Relaxed structures from a DFT study of an O vacancy near the interface of amorphous Al2O3 on ZnO(11-20)

They can include metastable forms and reference structures, such as a clean host or a free molecule. Learned potentials proposed many of the starting structures, and made any amorphous part.

A periodic cell (Al50O138Zn64), relaxed in r2SCAN:
252
Lattice="11.2082 0 0 0 10.4233 0 0 0 24.4161" pbc="T T T"
Zn 7.546 2.754 0.288
O 3.964 7.212 0.501
O 9.639 1.806 0.605
O 7.539 4.693 0.629
Zn 3.846 5.216 0.648
O 7.563 10.114 0.595
Zn 9.548 10.271 0.63
O 2.011 9.867 0.731
O 3.811 2.115 0.845
O 1.897 4.666 0.806
O 9.458 7.315 0.814
Zn 2.026 7.957 0.834
Zn 1.907 2.68 0.857
Zn 9.298 5.293 0.937
Zn 7.638 8.027 0.873
Zn 3.748 0.117 0.988
O 6.743 2.131 2.146
Zn 6.659 5.234 2.24
Zn 6.737 0.18 2.33
Zn 10.36 2.557 2.284
O 10.414 4.554 2.334
O 4.753 4.679 2.285
O 6.691 7.229 2.347
Zn 4.839 7.83 2.291
O 4.901 9.817 2.332
O 10.398 9.789 2.328
Zn 1.05 10.411 2.329
O 1.038 1.972 2.382
Zn 4.904 2.721 2.418
O 1.127 7.213 2.433
Zn 10.476 7.836 2.441
Zn 1.035 5.264 2.519
Zn 7.624 2.63 3.849
O 3.913 1.961 3.918
O 9.475 1.958 3.914
O 7.597 4.599 3.883
O 3.909 7.202 3.897
O 2.042 9.804 3.941
O 7.631 9.789 3.873
Zn 2.037 2.563 3.985
O 2.037 4.541 4.005
Zn 3.883 5.228 3.967
Zn 9.469 5.167 3.999
O 9.492 7.145 3.98
Zn 7.63 7.807 3.98
Zn 3.915 10.403 3.971
Zn 9.496 10.407 3.971
Zn 2.051 7.837 4.052
O 6.713 1.929 5.467
Zn 10.429 2.537 5.54
Zn 4.852 2.562 5.549
O 4.834 4.538 5.542
Zn 6.704 5.163 5.536
O 4.861 9.737 5.541
Zn 6.725 10.373 5.53
O 1.086 1.912 5.564
O 10.439 4.514 5.575
Zn 1.093 5.149 5.63
O 1.1 7.125 5.615
O 6.704 7.138 5.575
Zn 10.437 7.748 5.604
Zn 4.843 7.764 5.556
O 10.438 9.726 5.56
Zn 1.092 10.362 5.576
O 3.909 1.89 7.139
Zn 7.654 2.506 7.095
O 7.654 4.482 7.128
O 7.66 9.695 7.127
Zn 3.908 10.335 7.146
O 9.513 1.869 7.157
Zn 2.045 2.517 7.159
O 2.048 4.491 7.223
Zn 3.91 5.129 7.173
Zn 9.522 5.1 7.219
O 3.91 7.103 7.169
O 9.514 7.078 7.215
Zn 2.042 7.724 7.233
Zn 7.651 7.722 7.192
O 2.044 9.698 7.172
Zn 9.525 10.314 7.209
O 6.733 1.847 8.731
Zn 4.884 2.507 8.716
Zn 6.726 5.096 8.729
O 4.863 9.682 8.746
Zn 6.736 10.291 8.747
O 1.116 1.86 8.781
Zn 10.452 2.463 8.759
O 10.46 4.441 8.849
O 4.854 4.481 8.799
Zn 1.111 5.087 8.831
O 6.724 7.069 8.837
Zn 4.86 7.711 8.769
Zn 10.465 7.686 8.807
O 10.451 9.66 8.845
Zn 1.097 10.304 8.774
O 1.126 7.062 8.879
Zn 2.109 2.504 10.301
Zn 7.7 2.456 10.288
O 7.671 4.433 10.332
O 7.688 9.62 10.344
Zn 3.893 10.326 10.3
O 9.541 1.769 10.398
O 3.968 1.889 10.358
Zn 3.929 5.102 10.386
O 3.954 7.073 10.43
Zn 2.092 7.698 10.435
Zn 7.696 7.658 10.406
O 2.041 9.657 10.386
O 2.052 4.484 10.497
Zn 9.544 5.027 10.475
O 9.56 7.014 10.452
Zn 9.561 10.2 10.51
Zn 10.521 2.34 11.942
O 4.906 9.717 11.9
O 1.205 1.755 11.966
O 6.797 1.795 12.007
Zn 4.908 2.458 11.968
Zn 6.808 5.047 11.964
Zn 4.888 7.72 12.017
Zn 6.813 10.181 12.002
O 4.893 4.471 12.101
Zn 1.117 5.117 12.091
Zn 10.456 7.603 12.069
Zn 1.156 10.164 12.06
O 10.514 4.311 12.158
O 6.725 7.018 12.246
O 10.49 9.585 12.245
O 1.204 7.122 12.321
O 7.97 4.125 13.208
O 8.044 9.247 13.207
O 2.616 9.445 13.25
O 3.677 1.619 13.313
O 9.254 6.497 13.293
Al 2.086 2.35 13.38
Al 7.729 2.418 13.392
O 2.446 4.168 13.448
O 3.768 6.783 13.419
Al 4.134 10.328 13.442
O 9.308 1.552 13.476
Al 7.841 7.536 13.548
Al 4.025 5.028 13.565
Al 2.308 7.773 13.612
Al 9.624 4.792 13.698
Al 9.565 9.957 13.916
O 0.698 2.783 14.394
O 0.174 5.455 14.506
O 5.456 9.986 14.469
O 11.057 0.259 14.682
O 6.706 2.016 14.774
Al 10.452 1.967 14.916
O 4.803 4.247 14.933
O 9.946 8.348 14.878
Al 1.451 4.329 15.068
O 1.363 8.124 15.139
O 9.52 3.668 15.164
Al 11.143 7.062 15.151
O 7.487 7.297 15.318
Al 6.728 0.27 15.357
O 8.479 10.351 15.53
O 2.689 5.645 15.718
Al 0.97 9.873 15.764
O 2.328 0.482 15.866
Al 6.032 3.221 15.92
Al 8.943 7.806 16.239
O 4.883 7.76 16.323
O 2.215 3.263 16.352
Al 3.688 4.237 16.388
O 6.763 4.861 16.352
Al 6.213 6.592 16.356
O 10.005 1.765 16.652
O 10.286 6.642 16.668
Al 8.97 3.179 16.764
O 4.583 2.715 16.942
O 6.259 0.058 17.047
Al 3.039 1.602 17.007
Al 3.373 6.831 16.993
Al 9.391 0.103 17.113
O 7.316 2.582 17.174
O 11.073 9.734 17.29
O 4.449 5.437 17.551
O 8.654 8.788 17.643
Al 4.963 9.201 17.64
O 1.684 6.95 17.786
O 3.885 0.132 17.939
Al 7.28 4.936 18.042
O 7.048 6.717 18.003
O 8.943 4.395 18.082
Al 0.084 6.249 18.096
Al 6.968 1.196 18.238
O 3.873 7.934 18.459
O 2.142 1.667 18.64
O 8.623 0.701 18.663
O 0.207 4.666 18.798
Al 7.533 8.21 18.875
Al 11.138 9.137 18.972
O 2.747 4.247 19.073
Al 4.465 4.555 19.111
Al 1.281 3.14 19.176
O 6.211 4.153 19.189
O 10.617 7.436 19.237
O 6.104 9.214 19.158
Al 2.831 0.193 19.321
Al 2.385 7.693 19.251
O 1.65 9.28 19.432
O 10.847 2.405 19.45
Al 9.893 3.954 19.581
O 6.237 1.533 19.901
Al 9.655 1.3 20.158
O 8.598 2.8 20.265
O 10.366 10.011 20.27
Al 6.946 3.166 20.522
O 2.1 6.604 20.526
O 8.092 7.783 20.459
Al 5.708 10.327 20.5
O 3.927 10.359 20.737
O 9.582 5.242 20.816
Al 9.721 7.035 20.8
Al 2.481 4.833 20.875
O 4.294 4.765 20.874
O 1.611 3.232 20.982
O 6.951 4.48 21.742
O 11.074 7.698 21.808
O 6.681 9.721 21.836
O 10.133 1.236 22.023
Al 10.891 10.006 22.026
O 1.387 0.255 22.06
O 5.488 6.905 22.137
Al 7.12 7.855 22.11
Al 5.387 5.143 22.194
Al 1.623 7.149 22.222
Al 1.625 2.062 22.264
Al 3.135 10.185 22.416
Al 8.751 4.96 22.46
O 1.995 5.356 22.524
O 2.954 8.332 22.518
O 8.608 6.859 22.615
O 3.302 1.681 22.711
O 8.788 3.338 23.077
Al 10.121 2.334 23.415
Al 4.606 7.981 23.42
O 4.702 4.219 23.542
O 10.177 9.282 23.479
O 6.149 1.629 23.574
O 0.67 2.852 23.56
O 10.336 5.358 23.56
Al 10.276 7.43 23.591
O 4.547 9.861 23.586
Al 6.388 10.226 23.614
Al 4.584 2.445 23.689
Al 0.873 5.112 23.838
O 6.448 8.288 23.788
O 0.885 7.038 23.963

A periodic cell (Al50O138Zn64), relaxed in r2SCAN:
252
Lattice="11.2082 0 0 0 10.4233 0 0 0 24.4161" pbc="T T T"
Zn 7.542 2.701 0.269
O 3.956 7.169 0.53
O 9.639 1.732 0.615
Zn 3.837 5.166 0.636
O 7.565 10.055 0.61
Zn 9.554 10.199 0.6
O 7.544 4.609 0.721
Zn 1.868 2.619 0.813
O 1.879 4.63 0.803
O 9.47 7.276 0.841
Zn 2.015 7.935 0.798
Zn 7.643 7.945 0.844
O 2.006 9.836 0.805
O 3.788 2.085 0.858
Zn 9.304 5.241 0.916
Zn 3.756 0.081 0.953
O 6.719 2.094 2.196
Zn 6.731 0.144 2.312
Zn 10.341 2.535 2.259
O 4.73 4.663 2.309
Zn 6.637 5.217 2.266
Zn 4.831 7.817 2.272
O 10.388 9.773 2.346
O 1.029 1.975 2.407
Zn 4.885 2.7 2.406
O 10.404 4.533 2.366
O 1.131 7.193 2.44
O 6.683 7.213 2.369
Zn 10.483 7.818 2.428
O 4.883 9.804 2.353
Zn 1.032 10.414 2.353
Zn 1.027 5.241 2.499
O 3.902 1.982 3.949
O 9.466 1.974 3.926
Zn 7.61 2.638 3.855
O 7.581 4.608 3.926
O 3.909 7.222 3.915
O 7.615 9.804 3.903
Zn 3.903 0 3.964
Zn 9.48 -0.001 3.957
Zn 2.027 2.587 3.983
O 2.024 4.564 4.02
Zn 3.869 5.247 3.969
Zn 9.451 5.183 3.986
O 9.487 7.162 3.993
Zn 7.625 7.822 3.975
Zn 2.048 7.856 4.034
O 2.03 9.822 3.98
O 6.704 1.973 5.503
Zn 10.422 2.582 5.532
Zn 6.683 5.21 5.549
Zn 6.708 10.418 5.54
O 1.081 1.962 5.587
Zn 4.843 2.607 5.562
O 4.814 4.585 5.565
O 10.425 4.559 5.578
Zn 1.075 5.199 5.623
O 1.097 7.175 5.621
O 6.698 7.185 5.593
Zn 4.838 7.814 5.556
Zn 10.433 7.797 5.592
O 4.843 9.786 5.56
O 10.425 9.774 5.569
Zn 1.078 10.412 5.589
Zn 7.645 2.568 7.125
O 7.632 4.545 7.139
O 7.644 9.761 7.144
O 9.507 1.934 7.156
O 3.906 1.959 7.166
Zn 2.039 2.584 7.181
O 2.033 4.558 7.211
Zn 3.893 5.194 7.196
Zn 9.497 5.165 7.209
O 9.504 7.143 7.2
O 3.91 7.17 7.176
Zn 2.043 7.796 7.231
Zn 7.642 7.789 7.207
O 2.035 9.769 7.185
Zn 3.899 10.403 7.165
Zn 9.508 10.381 7.209
Zn 6.701 5.17 8.746
O 1.12 1.938 8.801
O 6.728 1.92 8.753
Zn 10.452 2.533 8.764
Zn 4.877 2.578 8.759
O 10.448 4.508 8.806
O 4.833 4.554 8.807
Zn 1.096 5.163 8.833
O 6.719 7.144 8.839
Zn 4.853 7.786 8.793
Zn 10.463 7.763 8.792
O 10.449 9.736 8.821
O 4.851 9.759 8.757
Zn 1.098 10.382 8.804
Zn 6.725 10.363 8.778
O 1.123 7.142 8.854
Zn 7.685 2.526 10.346
O 7.668 4.502 10.3
O 7.678 9.684 10.345
Zn 3.895 10.403 10.348
O 9.53 1.821 10.364
O 3.972 1.967 10.385
Zn 2.109 2.6 10.356
O 2.03 4.573 10.441
Zn 3.915 5.145 10.45
O 3.956 7.127 10.415
O 9.554 7.081 10.393
Zn 2.092 7.75 10.445
Zn 7.685 7.72 10.447
O 2.052 9.716 10.37
Zn 9.54 5.091 10.458
Zn 9.551 10.252 10.512
Zn 10.547 2.371 11.911
O 4.912 9.748 11.898
O 1.22 1.788 11.97
O 6.797 1.842 12.027
O 10.532 4.338 12.035
Zn 6.824 5.106 11.986
Zn 10.468 7.623 12.048
Zn 4.877 7.754 12.045
Zn 6.801 10.236 12.049
Zn 4.9 2.536 12.054
O 4.94 4.55 12.083
Zn 1.192 10.215 12.096
Zn 1.147 5.136 12.21
O 6.734 7.093 12.213
O 1.224 7.185 12.226
O 10.52 9.611 12.159
O 8.02 4.125 13.1
O 9.214 6.506 13.14
O 2.535 4.144 13.168
O 8.079 9.291 13.163
O 2.646 9.438 13.21
O 3.679 1.612 13.308
O 9.339 1.524 13.399
Al 2.122 2.443 13.395
Al 7.782 2.441 13.419
O 3.767 6.798 13.394
Al 7.871 7.583 13.542
Al 4.146 10.34 13.482
Al 9.671 4.831 13.592
Al 3.987 5.029 13.6
Al 2.304 7.773 13.582
Al 9.62 9.964 13.857
O 0.217 5.524 14.314
O 0.739 2.841 14.397
O 5.527 9.981 14.432
O 11.126 0.268 14.589
O 9.977 8.344 14.734
O 6.82 1.964 14.803
Al 10.478 1.971 14.814
O 4.822 4.114 14.841
O 9.573 3.681 14.989
Al 11.159 7.062 15.105
O 1.378 8.121 15.095
O 7.549 7.37 15.302
Al 6.79 0.232 15.379
Al 1.158 4.311 15.525
O 8.569 10.309 15.542
O 2.73 5.524 15.625
Al 1.007 9.869 15.717
O 2.42 0.389 15.833
Al 6.096 3.169 15.91
O 6.796 4.841 16.199
Al 8.998 7.96 16.207
Al 3.725 4.104 16.298
O 4.973 7.665 16.33
O 2.276 3.123 16.379
Al 6.36 6.549 16.382
O 10.15 1.87 16.574
O 10.279 6.726 16.596
Al 10.066 3.677 16.716
O 4.621 2.59 16.852
Al 3.098 1.521 16.999
Al 3.434 6.702 16.954
O 6.324 0.024 17.061
Al 9.477 0.265 17.088
O 11.076 9.747 17.208
O 7.193 2.721 17.333
O 4.449 5.295 17.503
Al 5.006 9.094 17.645
O 1.711 6.777 17.698
O 8.708 8.772 17.718
O 3.937 0.037 17.938
Al 7.369 4.529 17.863
Al 0.107 5.988 17.938
O 7.155 6.541 17.995
O 9.132 4.394 18.081
Al 6.993 1.235 18.216
O 3.851 7.84 18.41
O 8.668 0.759 18.61
O 2.171 1.566 18.643
Al 7.577 8.036 18.864
Al 11.081 9.041 18.864
O 2.788 4.149 19.085
Al 4.501 4.516 19.105
O 0.304 4.675 19.137
O 10.685 7.307 19.129
Al 2.328 7.583 19.148
Al 1.329 3.051 19.207
O 6.247 4.157 19.233
O 6.135 9.059 19.155
Al 2.835 0.069 19.28
O 1.614 9.184 19.334
O 10.873 2.347 19.429
Al 9.937 3.915 19.663
O 6.279 1.452 19.92
Al 9.665 1.251 20.113
O 10.364 9.937 20.212
O 8.629 2.77 20.307
Al 6.958 3.122 20.511
O 2.148 6.579 20.512
O 8.154 7.693 20.492
Al 5.737 10.226 20.451
Al 9.809 6.947 20.655
O 3.942 10.251 20.713
Al 2.456 4.78 20.832
O 4.279 4.725 20.88
O 9.548 5.201 20.88
O 1.658 3.131 21.011
O 6.936 4.377 21.806
O 11.051 7.627 21.778
O 6.671 9.641 21.842
O 1.393 0.147 22.039
O 10.128 1.158 22.002
Al 10.879 9.92 21.968
Al 7.132 7.778 22.116
Al 5.371 5.078 22.186
O 5.492 6.837 22.17
Al 1.626 7.108 22.169
Al 1.637 1.949 22.258
Al 3.156 10.105 22.372
Al 8.703 4.918 22.47
O 1.958 5.315 22.496
O 2.958 8.267 22.551
O 3.313 1.579 22.728
O 8.519 6.77 22.761
O 8.818 3.308 23.14
Al 10.127 2.246 23.405
Al 4.606 7.918 23.424
O 10.159 9.216 23.45
O 6.143 1.567 23.634
O 0.682 2.683 23.58
O 4.686 4.162 23.56
O 10.346 5.322 23.598
Al 10.229 7.363 23.559
O 4.539 9.804 23.601
Al 6.383 10.158 23.611
Al 4.573 2.385 23.69
Al 0.882 5.154 23.842
O 6.424 8.243 23.815
O 0.877 7.031 23.946

A periodic cell (Al50O138Zn64, charge +1, net moment 1 μB), relaxed in r2SCAN:
252
Lattice="11.2082 0 0 0 10.4233 0 0 0 24.4161" pbc="T T T"
Zn 7.548 2.743 0.282
O 3.97 7.204 0.506
O 9.647 1.795 0.608
Zn 3.853 5.206 0.641
O 7.569 10.099 0.603
Zn 9.555 10.26 0.624
O 7.548 4.67 0.657
O 3.812 2.108 0.846
Zn 1.906 2.665 0.848
O 1.903 4.656 0.807
O 9.465 7.3 0.815
Zn 2.029 7.948 0.826
O 2.017 9.855 0.753
Zn 9.309 5.275 0.924
Zn 7.644 8.007 0.866
Zn 3.758 0.108 0.977
O 6.742 2.118 2.162
Zn 6.661 5.228 2.248
Zn 6.74 0.167 2.328
Zn 10.361 2.551 2.279
O 10.418 4.549 2.343
O 4.753 4.674 2.29
Zn 4.842 7.825 2.282
O 4.901 9.811 2.338
O 10.399 9.783 2.335
Zn 1.05 10.407 2.333
O 1.041 1.969 2.388
Zn 4.905 2.715 2.412
O 1.131 7.207 2.437
O 6.695 7.225 2.353
Zn 10.48 7.829 2.432
Zn 1.041 5.257 2.51
Zn 7.628 2.629 3.848
O 3.915 1.963 3.924
O 9.479 1.96 3.92
O 7.6 4.598 3.898
O 3.913 7.204 3.901
O 7.633 9.789 3.883
Zn 2.04 2.566 3.981
O 2.039 4.544 4.011
Zn 3.884 5.229 3.963
Zn 9.472 5.168 3.995
O 9.497 7.146 3.985
Zn 2.054 7.838 4.047
Zn 7.635 7.807 3.978
O 2.043 9.804 3.954
Zn 3.916 10.405 3.964
Zn 9.497 10.407 3.968
O 6.717 1.935 5.477
Zn 10.434 2.545 5.537
Zn 4.856 2.569 5.545
O 4.835 4.545 5.547
Zn 6.705 5.17 5.538
O 4.861 9.745 5.543
Zn 6.725 10.379 5.532
O 1.09 1.921 5.569
O 10.441 4.522 5.581
Zn 1.094 5.157 5.627
O 1.105 7.133 5.62
O 6.708 7.145 5.582
Zn 4.848 7.772 5.55
Zn 10.441 7.756 5.6
O 10.439 9.734 5.566
Zn 1.092 10.37 5.577
O 3.914 1.902 7.141
Zn 7.66 2.516 7.097
O 7.656 4.492 7.133
O 7.662 9.706 7.132
Zn 3.909 10.347 7.142
O 9.52 1.88 7.161
Zn 2.05 2.529 7.158
O 2.049 4.503 7.225
Zn 3.911 5.14 7.172
Zn 9.523 5.111 7.219
O 3.915 7.113 7.169
O 9.519 7.089 7.216
Zn 2.048 7.736 7.233
Zn 7.656 7.733 7.193
O 2.045 9.71 7.176
Zn 9.525 10.325 7.21
O 6.739 1.858 8.732
Zn 4.891 2.517 8.716
Zn 6.728 5.107 8.733
O 4.866 9.693 8.74
O 1.122 1.873 8.782
Zn 10.458 2.474 8.762
O 4.857 4.492 8.796
O 10.462 4.452 8.849
Zn 1.112 5.097 8.832
O 6.73 7.079 8.838
Zn 4.867 7.723 8.767
Zn 10.47 7.698 8.807
O 10.453 9.672 8.843
Zn 1.099 10.317 8.776
Zn 6.739 10.301 8.752
O 1.131 7.071 8.877
Zn 2.115 2.511 10.309
Zn 7.708 2.461 10.293
O 7.675 4.439 10.327
O 7.692 9.628 10.342
Zn 3.897 10.334 10.297
O 9.55 1.775 10.395
O 3.974 1.898 10.352
Zn 3.934 5.105 10.389
O 9.567 7.021 10.443
O 3.957 7.076 10.417
Zn 2.097 7.704 10.438
Zn 7.702 7.666 10.413
O 2.046 9.663 10.377
O 2.055 4.492 10.491
Zn 9.547 5.033 10.481
Zn 9.564 10.205 10.516
Zn 10.53 2.336 11.949
O 4.912 9.714 11.881
O 1.215 1.752 11.962
O 6.803 1.793 11.999
Zn 4.916 2.457 11.972
Zn 6.814 5.045 11.969
Zn 4.891 7.72 12.011
Zn 6.817 10.178 12.014
O 10.524 4.31 12.143
O 4.898 4.47 12.091
Zn 1.127 5.111 12.101
Zn 10.458 7.599 12.075
Zn 1.167 10.163 12.062
O 6.729 7.019 12.227
O 10.504 9.582 12.229
O 1.213 7.121 12.3
O 7.982 4.117 13.191
O 8.067 9.232 13.183
O 2.631 9.435 13.23
O 3.686 1.611 13.3
O 9.249 6.485 13.261
Al 2.095 2.339 13.387
Al 7.738 2.412 13.389
O 2.453 4.159 13.435
O 3.774 6.777 13.399
Al 4.146 10.322 13.432
O 9.317 1.546 13.462
Al 7.847 7.528 13.539
Al 4.031 5.024 13.563
Al 2.315 7.767 13.603
Al 9.633 4.788 13.691
Al 9.576 9.944 13.914
O 0.698 2.784 14.381
O 5.491 9.977 14.43
O 0.184 5.46 14.488
O 11.069 0.252 14.667
O 6.714 2.009 14.765
Al 10.458 1.96 14.909
O 4.816 4.24 14.922
O 9.957 8.327 14.863
Al 1.457 4.327 15.061
O 1.379 8.126 15.129
O 9.526 3.663 15.154
Al 11.167 7.058 15.163
O 7.496 7.285 15.304
Al 6.74 0.265 15.351
O 8.492 10.34 15.514
O 2.702 5.642 15.698
O 2.344 0.488 15.835
Al 0.984 9.876 15.758
Al 6.043 3.213 15.919
Al 8.952 7.791 16.231
O 2.224 3.26 16.335
O 6.774 4.853 16.347
O 4.892 7.753 16.311
Al 3.698 4.23 16.378
Al 6.221 6.583 16.351
O 10.011 1.756 16.641
O 10.299 6.632 16.666
Al 8.978 3.171 16.758
O 4.591 2.706 16.93
O 6.266 0.049 17.035
Al 3.05 1.595 16.996
Al 3.385 6.824 16.987
Al 9.4 0.093 17.107
O 7.325 2.569 17.165
O 11.087 9.729 17.279
O 4.457 5.428 17.54
O 8.665 8.781 17.63
Al 4.973 9.19 17.637
O 1.696 6.94 17.776
O 3.887 0.118 17.922
Al 7.292 4.933 18.038
O 7.062 6.714 17.993
O 8.953 4.386 18.076
Al 0.097 6.24 18.097
Al 6.977 1.184 18.232
O 3.887 7.921 18.454
O 2.152 1.659 18.626
O 8.632 0.691 18.656
O 0.217 4.656 18.795
Al 7.547 8.206 18.869
Al 11.15 9.133 18.965
O 2.757 4.239 19.066
Al 4.473 4.548 19.105
Al 1.291 3.13 19.171
O 6.221 4.148 19.181
O 10.629 7.432 19.231
Al 2.396 7.683 19.244
O 6.118 9.211 19.15
Al 2.841 0.186 19.31
O 10.856 2.395 19.444
O 1.662 9.272 19.424
Al 9.903 3.944 19.575
O 6.247 1.525 19.895
Al 9.665 1.291 20.153
O 8.609 2.792 20.263
O 10.376 10.003 20.267
Al 6.954 3.157 20.511
O 2.107 6.595 20.52
O 8.102 7.775 20.455
Al 5.72 10.319 20.495
O 3.937 10.351 20.729
O 9.591 5.235 20.809
Al 9.733 7.028 20.791
Al 2.49 4.823 20.87
O 4.303 4.755 20.869
O 1.621 3.221 20.978
O 6.96 4.467 21.738
O 11.081 7.687 21.807
O 6.686 9.712 21.837
O 10.141 1.227 22.023
Al 10.899 9.996 22.024
O 1.395 0.243 22.06
O 5.495 6.894 22.138
Al 7.127 7.844 22.105
Al 5.395 5.132 22.188
Al 1.631 7.139 22.216
Al 1.633 2.05 22.258
Al 8.758 4.949 22.445
Al 3.145 10.175 22.405
O 2.007 5.348 22.521
O 2.962 8.322 22.519
O 8.612 6.846 22.616
O 3.311 1.671 22.71
O 8.796 3.335 23.086
Al 10.128 2.324 23.413
Al 4.612 7.97 23.417
O 4.713 4.21 23.544
O 10.186 9.27 23.48
O 6.156 1.617 23.59
O 0.68 2.839 23.561
O 10.346 5.349 23.559
Al 10.282 7.416 23.586
O 4.552 9.852 23.587
Al 6.395 10.213 23.615
Al 4.59 2.436 23.688
Al 0.884 5.104 23.832
O 6.453 8.278 23.789
O 0.893 7.027 23.963
